DFT results

* ScHfFeRh (P4mm, No. 99): r2SCAN TN 143 K, magnetic transition temperature from mean-field theory (MFT) 195 K, Weiss temperature 143 K, magnon bandwidth 212 meV
* Cr2RhIr (Pmmm): r2SCAN TN 810 K, magnetic transition temperature from mean-field theory (MFT) 1290 K
* Y2Co2B2CN (P4mm): r2SCAN TN 248 K, max. magnon speed 59 km s⁻¹
* Y₂FeAl₄Ge₂ (I4/mmm, No. 139): r2SCAN TN 257 K, max. magnon speed 160 km s⁻¹
* Mo₅Cr (Cmmm, No. 65): r2SCAN TN 620 K, magnetic transition temperature from mean-field theory (MFT) 684 K, Weiss temperature 299 K, magnon bandwidth 362 meV
* Mn₃GeS₇ (P1, No. 1): r2SCAN TN 89 K, magnetic transition temperature from mean-field theory (MFT) 238 K, Weiss temperature -154 K, magnon bandwidth 40 meV, max. magnon speed 8.4 km s⁻¹, minimum magnon velocity v_min 4.1 km s⁻¹
* FeRuRh₂Ir₄ (P4/mmm, No. 123): r2SCAN (remark: With all its spins parallel, the crystal lies 14 meV per spin above this order in r2SCAN, which is far less than in the model. So its spins don't follow the model, and none of these values can be relied on) TN 329 K, magnetic transition temperature from mean-field theory (MFT) 416 K, Weiss temperature -108 K, magnon bandwidth 107 meV, max. magnon speed 49 km s⁻¹
* KGdZnSe3 (Cmcm): r²SCAN+rVV10 TN 2.9 K